Computed values

tetragonal Hf<sub>4</sub>RhCu (110) surface (No. 123), thickness t = 9.0 Å; DFT (r2SCAN); surface energy σ 1.95 J m-2
RbCdCrCl6 (P312), Mn substituting for Cr, 1 in 6; GAM (remark: doubtful); calculated largest eigenvalue gap in the neighborhood of the Fermi level 1.152 eV
orthorhombic FeNiB (No. 62), O on the B site (O<sub>B</sub>), 1 out of 8; hybrid DFT (HSE06); energy of substitution 0.41 eV
rhombohedral AgAl<sub>6</sub> (No. 166), neutral Al self-interstitial (Al<sub>i</sub>), 28-atom host supercell; r2SCAN+D3(BJ); density of states within about 0.4 eV of the Fermi energy 0.315 states/eV per atom
cubic InCuSb (No. 216); DFT-PBEsol; calculated VBM–CBM gap 0.00 eV
PdNi3Au3In3 (P3m1), neutral Ni vacancy (next to 5 Au, 3 In and 3 Ni), 30-atom cell, from the pure elements; MS-B86bl (remark: doubtful: it includes the strain energy of another functional's geometry); defect formation enthalpy ΔH<sub>f</sub> 0.54 eV
cubic Tl<sub>2</sub>ReCl<sub>6</sub> (111) surface (No. 225), thickness t = 16.9 Å; DFT (r2SCAN) (remark: not the ground state); CBM depth below vacuum 4.56 eV
monoclinic SnPt<sub>11</sub>Al<sub>4</sub> (No. 6), pair in the far arrangement; optB88-vdW; density of states within about 0.4 eV of the Fermi energy 0.247 states/eV per atom